Calculated properties

crystal; space group; system; functional; min. optical phonon freq. at Γ (imag. as negative) [1/cm]
SiWO5; I4mm, No. 107; -; SevenNet-l3i5 (machine-learned potential); -169.6
Th2Tl; I4/mcm; -; SevenNet-l3i5 (machine-learned potential); 29.21
NiAl2; P-3m1, No. 164; +1% biaxial strain in the (0001) plane; MEAM (force field); 210.4
HfNbO4; I4_1md, No. 109; -; SevenNet-l3i5 (machine-learned potential); 67.73
ordered Ga0.8Al0.2Sb; I-4, No. 82; -; MACE-MPA-0 (machine-learned potential); 68.95
TiSe2; -; sheet, -3% biaxial strain in its plane; PET-MAD-S 1.6 (machine-learned potential); 61.16
MoSiC2; P-4m2, No. 115; -; SevenNet-0 (machine-learned potential); 160.4
Pb3Se2Te; P-3m1, No. 164; +0.75% biaxial strain in the (0001) plane; MACE-MPA-0 (machine-learned potential); 29.18
ZrReB4; P-6m2, No. 187; -; SevenNet-l3i5 (machine-learned potential); -117.6
ordered Sn0.5Ge0.5S; Pmn2_1, No. 31; at 4 GPa; rVV10; 47.98
NaAgB2C2; P-3m1; -; PET-OMat-S (machine-learned potential); -66.08
L10 TiAl; -; -1% uniaxial strain along [100]; EAM (force field); 271.9